First-principles data

When Pd₂InF₇ (P2/m, #10) is calculated with DFT (r2SCAN), the maximum magnetic moment on an individual atom is 0.76 Bohr magnetons, the saturation magnetic polarisation Js is 0.00 T, the magnitude of the spin polarisation P at the Fermi energy is 0.00 % and the energy of the lowest non-ferromagnetic order relative to the ferromagnetic state is -5 meV per magnetic atom.
We ran DFT (r2SCAN) on CaTa₂Ni₄ (P4/mmm, #123) (remark: the magnetic order is undecided) and found that its maximum magnetic moment on an individual atom is 0.11 Bohr magnetons, its saturation magnetic polarisation Js is 0.01 T and its magnitude of the spin polarisation P at the Fermi energy is 3 %.
We ran DFT (r2SCAN) on MnAl3Ge (Cm) and found that its maximum magnetic moment on an individual atom is 3.34 Bohr magnetons, its saturation magnetic polarisation Js is 0.00 T, its magnitude of the spin polarisation P at the Fermi energy is 0.00 % and its energy of the lowest non-ferromagnetic order relative to the ferromagnetic state is -83 meV per magnetic atom.
When NiIn₂O₅ (P2₁/c, #14) is calculated with r2SCAN+U, the maximum magnetic moment on an individual atom is 1.09 Bohr magnetons, the saturation magnetic polarisation Js is 0.00 T and the energy of the lowest non-ferromagnetic order relative to the ferromagnetic state is -76 meV per magnetic atom.
When Hg₂MnF₆ (P1̄, #2) is calculated with r2SCAN+U+rVV10, the maximum magnetic moment on an individual atom is 2.51 Bohr magnetons, the saturation magnetic polarisation Js is 0.00 T and the energy of the lowest non-ferromagnetic order relative to the ferromagnetic state is -1 meV per magnetic atom.
When CdFe₂S₄ (I4̄, #82) is calculated with DFT (r2SCAN), the maximum magnetic moment on an individual atom is 3.41 Bohr magnetons, the saturation magnetic polarisation Js is 0.00 T and the energy of the lowest non-ferromagnetic order relative to the ferromagnetic state is -511.2 meV per magnetic atom.
When Ag₂HfVO₅ (Pna2₁, #33) is calculated with r2SCAN+U, the maximum magnetic moment on an individual atom is 0.69 Bohr magnetons, the saturation magnetic polarisation Js is 0.00 T and the energy of the lowest non-ferromagnetic order relative to the ferromagnetic state is -3 meV per magnetic atom.
We ran DFT (r2SCAN) on Nb₃V₂Ge (C2/m, #12) (remark: the magnetic order is undecided) and found that its maximum magnetic moment on an individual atom is 0.53 Bohr magnetons, its saturation magnetic polarisation Js is 0.00 T, its magnitude of the spin polarisation P at the Fermi energy is 0.00 % and its energy of the lowest non-ferromagnetic order relative to the ferromagnetic state is -3 meV per magnetic atom.
When vanadium dioxide (Pmma, #51) is calculated with hybrid DFT (HSE06), the maximum magnetic moment on an individual atom is 0.82 Bohr magnetons, the saturation magnetic polarisation Js is 0.40 T and the energy of the lowest non-ferromagnetic order relative to the ferromagnetic state is 3 meV per magnetic atom.
When Mo2Mn4Zn3Al2B2 (Cmmm) is calculated with DFT (r2SCAN), the maximum magnetic moment on an individual atom is 3.83 Bohr magnetons, the saturation magnetic polarisation Js is 0.00 T, the magnitude of the spin polarisation P at the Fermi energy is 0.00 % and the energy of the lowest non-ferromagnetic order relative to the ferromagnetic state is -32 meV per magnetic atom.
We ran DFT (PBEsol) on manganese(VI) oxide (P2/c, #13) (remark: the magnetic order is undecided) and found that its maximum magnetic moment on an individual atom is 0.20 Bohr magnetons, its saturation magnetic polarisation Js is 0.00 T, its magnitude of the spin polarisation P at the Fermi energy is 0.00 % and its energy of the lowest non-ferromagnetic order relative to the ferromagnetic state is 0.0 meV per magnetic atom.
We ran r2SCAN+U on Ni₆Fe₂O₉ (P3̄1m, #162) and found that its maximum magnetic moment on an individual atom is 3.98 Bohr magnetons, its saturation magnetic polarisation Js is 0.00 T and its energy of the lowest non-ferromagnetic order relative to the ferromagnetic state is -112 meV per magnetic atom.
When Cu₂FeSc₃O₇ (R3m, #160) is calculated with hybrid DFT (HSE06), the maximum magnetic moment on an individual atom is 3.82 Bohr magnetons, the saturation magnetic polarisation Js is 0.00 T and the energy of the lowest non-ferromagnetic order relative to the ferromagnetic state is -231 meV per magnetic atom.
When Mn3Pd2Ga (C2/m) is calculated with DFT (r2SCAN), the maximum magnetic moment on an individual atom is 4.05 Bohr magnetons, the saturation magnetic polarisation Js is 0.00 T, the magnitude of the spin polarisation P at the Fermi energy is 0.00 % and the energy of the lowest non-ferromagnetic order relative to the ferromagnetic state is -27 meV per magnetic atom.
We ran r2SCAN+U on NiPd2O5 (P-1) and found that its maximum magnetic moment on an individual atom is 1.64 Bohr magnetons, its saturation magnetic polarisation Js is 0.00 T and its energy of the lowest non-ferromagnetic order relative to the ferromagnetic state is -7 meV per magnetic atom.
We ran r2SCAN+rVV10 on Li₁₁MgFe₁₂Se₁₂S₁₂ (P1, #1) and found that its maximum magnetic moment on an individual atom is 3.46 Bohr magnetons, its saturation magnetic polarisation Js is 0.01 T, its magnitude of the spin polarisation P at the Fermi energy is 56 % and its energy of the lowest non-ferromagnetic order relative to the ferromagnetic state is -406 meV per magnetic atom.